{"formula": "tetragonal Ni₄ZnCdO₈", "sg": "I-4", "xc": "PBEsol+U", "remark": "doubtful: it includes the strain energy of another functional's geometry", "mixing enthalpy with respect to I41/a Ni₂ZnO₄ and I41/a Ni₂CdO₄ [meV/atom]": 14.40}